Calculated properties

compound  system  theory  remark  mean ICOHP per F-Nb bond, added F with 3 Nb neighbors [eV]  average covalent bond order ICOBI between F and Nb for newly added F bonded to 3 Nb
initially bare Nb(110), after adsorbing 6.5 F per nm²  0.92 nm² cell  r2SCAN+rVV10  from a provisional projection  -2.13  0.22